Simulation summary

compound & space group & case & method & surface energy [J/m²] \\
\hline
VO$_2$F & P2$_1$2$_1$2$_1$, No. 19 & (010) surface plane & r2SCAN+rVV10 & 0.19 \\
MgZnF$_4$ & Cmcm, No. 63 & (111) surface plane & r²SCAN & 0.44 \\
BaFe$_2$As$_2$ & I4/mmm, No. 139 & (001) surface plane & r²SCAN & 0.67 \\
CdSc$_4$Hf(AsO$_4$)$_6$ & Cm, No. 8 & (101) surface plane & r²SCAN & 0.68 \\